Simulation summary

DFT-r2SCAN gives a neutral titanium-site vacancy in BaTi2O5 (barium titanium oxide) in C2 (site 4c at 0.17 0.51 0.2, Ti-rich) a unrelaxed formation energy of 16.41 eV and a change of net moment of 2 μB. r2SCAN+rVV10 gives a neutral bismuth-site vacancy in SrBiCuSe3 (strontium bismuth copper selenide) in P2_1/m (Bi-rich) a unrelaxed formation energy of 1.94 eV. DFT-r2SCAN gives a neutral Ti vacancy in BaTi5O11 in P21/c (site 4e at 0.29 0.66 0.05, Ti-rich) a unrelaxed formation energy of 16.59 eV and a change of net moment of 2 μB. DFT-r2SCAN predicts that a neutral silicon-site vacancy in GaSiO3 in P-31m (Si-rich) has a unrelaxed formation energy of 15.48 eV. DFT-r2SCAN gives a neutral Si vacancy in Sr3Si2B6O16 in P-1 (Si-rich) a unrelaxed formation energy of 15.25 eV. DFT-r2SCAN gives a neutral hafnium-site vacancy in Mn2HfS4 (manganese hafnium sulfide) in P4_122 (Hf-rich) a unrelaxed formation energy of 8.66 eV. DFT-r2SCAN gives a neutral silicon-site vacancy in 4H-SiC in P6_3mc (site 2b at 1/3 2/3 0.25, Si-rich) a unrelaxed formation energy of 8.38 eV and a change of net moment of 0.0 μB. DFT-r2SCAN predicts that a neutral Si vacancy in Mg2SiO4 in Cmc21 (Si-rich) has a unrelaxed formation energy of 15.43 eV. DFT-r2SCAN predicts that a neutral zirconium-site vacancy in LT-ZrMo2O8 (Zr-rich) has a unrelaxed formation energy of 19.67 eV. DFT-r2SCAN gives a neutral Si vacancy in Lu2SiO5 in P21/c (Si-rich) a unrelaxed formation energy of 15.46 eV and a change of net moment of 2 μB. DFT-r2SCAN gives a neutral silicon-site vacancy in CaAl2SiO6 in Cc (Si-rich) a unrelaxed formation energy of 15.43 eV and a change of net moment of 2 μB. DFT-r2SCAN predicts that a neutral strontium-site vacancy in intermetallic Sr2Mg12Zn7 in P-6 (site 1a at 0 0 0, Sr-rich) has a unrelaxed formation energy of 2.97 eV. DFT-r2SCAN gives a neutral titanium-site vacancy in TiSn3O8 (titanium tin oxide) in Immm (Ti-rich) a unrelaxed formation energy of 17.75 eV and a change of net moment of 2 μB. DFT-r2SCAN gives a neutral Sn vacancy in SrNi4Sn2 in I4/mcm (Sn-rich) a unrelaxed formation energy of 3.66 eV. DFT-r2SCAN predicts that a neutral Pd vacancy in LaYPd2Ga2 in P-3m1 (Pd-rich) has a unrelaxed formation energy of 2.44 eV. DFT-r2SCAN gives a neutral strontium-site vacancy in Sr2AuN (strontium gold nitride) in Cmcm (site 4c at 0 0.29 0.25, Sr-rich) a unrelaxed formation energy of 4.92 eV.